Computed values

AlGaScInO₆ in Cm by WC (remark: doubtful: it includes the strain energy of another functional's geometry) → excess enthalpy over a mechanical mixture of Cm InGa₂AlO₆ and Cm InSc₂AlO₆ -52.34 meV atom⁻¹
Cu₅Pt in Cmmm, neutral Pt vacancy, 36 atoms/cell by DFT-r2SCAN → electronic density of states near the Fermi level (within about 0.4 eV) 0.320 states/eV per atom
α-cristobalite GeO₂(001) surface, thickness t = 10.8 Å by HSE06@PBE → computed direct band gap 4.138 eV [lab value: bulk GeO2 (rutile, P42/mnm): band gap 4.68 eV]
HfMg in R-3m by DFT-PBEsol → electronic density of states near the Fermi level (within about 0.4 eV) 0.756 states/eV per atom
InSbSTe₂ in R3m, isolated sheet, 1-layer-thick film by HSEsol → computed energy band gap 0.55 eV
SnHfS₂Te₂ in P3m1, substitutional Bi on the Sn site, -0.5% (0001) epitaxial strain, dopant fraction 1/4 by DFT (LDA) (remark: doubtful: it includes the strain energy of another functional's geometry) → energy of substitution 0.39 eV
zinc-blende SiGe in F-43m, (110) surface, 9.8 Å film, hydrogen-capped by DFT-PBE → E_vac − E_CBM 3.39 eV
Pb₂SnCs₃Br₉ in P-3m1 by DFT-r2SCAN → formation energy per atom -1.55 eV/atom
SrMgScCd in P4mm, (110) surface, 7.8 Å film by DFT (LDA) → surface energy γ 0.82 J/m2
AlSe in C2/m, neutral native Se interstitial, 36-atom supercell, Se-rich conditions by r2SCAN+D3(BJ) → formation energy -0.42 eV
GeSi₃C₃Sn in P3m1 by optB86b-vdW → electronic density of states near the Fermi level (within about 0.4 eV) 0.161 states/eV per atom
Si₄GeC₃ in P-43m, substitutional P on the C site, 1 of 12 replaced by rSCAN → electronic density of states near the Fermi level (within about 0.4 eV) 0.044 states/eV per atom
GeSc₂Se₂Te₂(100) surface in Imm2, thickness t = 8.3 Å by DFT-HSE06 → computed energy band gap 0.93 eV
NbMo3CN3 in P3m1, S substituting for N (site 2 of 3), 1 in 12 by DFT-PBEsol → cell length a 2.905 angstrom, cell length c 11.46 angstrom, average distance from the impurity site to the 6 nearest atoms 2.327 angstrom, relative change in volume per atom 2.854 %
Sn₂CuPt(10-10) surface in P-3m1, thickness t = 10.6 Å by PET-MAD-S 1.6 (machine-learned potential) → surface energy γ 0.95 J/m2
MgLa6In in Cm, (010) surface, 7.5 Å film by DFT-PBE → surface energy γ 0.79 J/m2
rhombohedral Sb, Te on a lattice site, 1 of 32 replaced by DFT (LDA) → electronic density of states near the Fermi level (within about 0.4 eV) 0.239 states/eV per atom
SnCu₂Mg₂Sb(100) surface in Pmn2₁, thickness t = 6.5 Å by vdW-DF-cx → work function Φ 3.93 eV
wurtzite CdTe(10-10) surface, thickness t = 8.1 Å by DFT-PBE → ionization energy 5.33 eV [lab value: CdTe (F-43m): ionisation energy 5.9 eV (sum of gap and electron affinity)]
AlN in F-43m, substitutional Ge on the Al site, 1 of 27 replaced by LAK (remark: doubtful: it includes the strain energy of another functional's geometry) → energy of substitution 4.89 eV
B1 TaC by MACE-MPA-0 (machine-learned potential) → polycrystalline longitudinal elastic wave velocity vl 6.833 km s⁻¹, polycrystalline transverse sound velocity 3.860 km s⁻¹, Debye temperature ΘD from the average sound velocity 571.9 K [lab value: Debye temperature 573 K (from elastic constants, per gram-atom basis, average or preferred value)]
CuAu-I AlInAs₂, substitutional Ge on the Al site, +3% (001) epitaxial strain, dopant fraction 1/8 by DFT-PBE → cell length a 4.328 angstrom, cell length c 5.803 angstrom, average distance from the impurity site to the 4 nearest atoms 2.609 angstrom, relative change in volume per atom 0.655 %
cubic BaCl₂(110) surface, thickness t = 7.7 Å by PBEsol+D3(BJ) → computed direct band gap 5.238 eV
NbTa₃Hf₂C₆ in Pm, substitutional F on the C site (site 2 of 6), 1 of 12 replaced by DFT-r2SCAN → energy of substitution -1.72 eV